DFT results

At the transition-state theory on r²SCAN+rVV10 level, the reaction O-H* + Hf(NMe2)4 → O-Hf(NMe2)3* + HNMe2 (Hf(NMe2)4 = tetrakis(dimethylamido)hafnium) at a full inhibitor layer of butyl(dimethylamino)dimethylsilane (bound by SiMe2(nBu)(NMe2) + H* → SiC6H15* + C2H7N; 2.5 per nm²) on amorphous HfO2 with 6.7 OH/nm² (supercell area 1.19 nm², p_gas = 10 Pa) (remark: not checked against measurements; a surface atom is drawn up, over an unknown barrier; an unconfirmed saddle; one patch of a glass that a learned potential made; the separated products may be too high; with estimated vibrations) shows a log10 of net reaction events per site per second at 150 °C, disregarding competing reactions of -29.7, a log10 of net reaction events per site per second at 250 °C, disregarding competing reactions of -25.0 and a log10 of net reaction events per site per second at 350 °C, disregarding competing reactions of -21.9.